DFT results

With r²SCAN, we obtain for TiW2Tc in Pmma a shear modulus of 122 GPa and a Young's modulus of 317 GPa.
Calculations on LaNiRuP$_{2}$ in I-4m2 with r2SCAN, with independent particles yield a film's extinction coefficient k at 248 nm of 1.96 and a film's refractive index n at 248 nm of 2.25.
With HSE06, we obtain for MgIn$_{3}$SnP$_{5}$ in C222$_{1}$ a calculated least direct gap of 1.68 eV.
With r²SCAN, we obtain for BaGa2SiS6 in P1 a static dielectric constant of 12.2.
Calculations on CoMnCr$_{4}$O$_{8}$ in F-43m with r2SCAN+U yield a net magnetic moment of 0.29 μB per atom.
Calculations on AgMgGaSe$_{3}$ in Cm with strained cells' levels (r2SCAN, without spin-orbit coupling) yield an electrons' deformation potential of 4.1 eV.
With r2SCAN+rVV10, we obtain for alpha-SeO$_{2}$ a calculated band gap of 4.03 eV.
Calculations on an ordered In$_{0.2}$Al$_{0.8}$P(1 2 0) slab in I-4 with r2SCAN+rVV10 yield an ionization potential of 5.90 eV.
Calculations on AgScS$_{2}$ in P-3m1 with r2SCAN+rVV10 yield a density of 4.75 g/cm³, an energy above competing phases of -15 meV/atom and a cohesive energy of 4.82 eV/atom.
With r2SCAN+U, we obtain for CdV$_{2}$O$_{4}$ in I4$_{1}$/a a shear modulus of 50 GPa and a Young's modulus of 136 GPa.
With r²SCAN, we obtain for a Sc$_{4}$Rh$_{3}$Ir(1 1 3) slab in P4/mmm a work function of 3.69 eV.
Calculations on Cs$_{2}$NaAs$_{3}$O$_{9}$ in R3 with r²SCAN yield a shear modulus of 10 GPa and a Young's modulus of 27 GPa.